1. reaction BH3* + Cl* → BH2* + HCl* on Rh(111) precovered with 4.0 Cl per nm², supercell area of 1.01 nm²: r2SCAN+rVV10//rev-vdW-DF2 (remark: the same calculation in rev-vdW-DF2 missed its lab check on clean surfaces' barriers; only an estimate, as no saddle converged; the slab's lower magnetic state isn't used; the clean surface's value is doubtful) energy of the transition state less that on the clean surface, both relative to the gas 0.12 eV
2. NiAl (Pm-3m), native nickel interstitial (Ni_i), Ni-Ni dumbbell on the Ni site, approximately along ⟨101⟩: r2SCAN relaxation volume (108-site supercell) 19.2 Å³, Bader charge of the interstitial Ni atom -1.81 e
3. PbHfO3 with the ilmenite structure, fully optimized at 0 GPa, R-3 space group: r2SCAN+rVV10 (remark: not checked against measurements; the ilmenite-type cell's phonons weren't tested) mean bond length of Pb 2.291 Å, effective coordination number of Pb 3, mean bond length of Hf 2.083 Å, effective coordination number of Hf 6
4. Si, titanium interstitial (Ti_i), in the lowest-energy configuration along its migration path: r2SCAN (remark: this method missed its lab check) lowest principal value of the elastic dipole (positive if it expands the crystal) (charge 0) 3.1 eV, middle principal value of the elastic dipole (positive if it expands the crystal) (charge 0) 3.4 eV, highest principal value of the elastic dipole (positive if it expands the crystal) (charge 0) 3.4 eV